Simulation summary

[DFT (r2SCAN)] (211) PtZn₂O₄ surface in Imma: surface energy = 1.41 J/m2
[DFT (r2SCAN)] (01-15) Zr₃CaC₂N₂ surface in R-3m: work function = 2.68 eV